Task: estimate the DFT (r2SCAN) result for BaPt₂Zn₂ (space group I4/mmm, no. 139).
Answer: elastic constant (C11) 124 GPa, elastic constant (C12) 57.5 GPa, elastic constant (C13) 83.0 GPa, elastic constant (C33) 126 GPa, elastic constant (C44) 37.3 GPa and elastic constant (C66) 22.6 GPa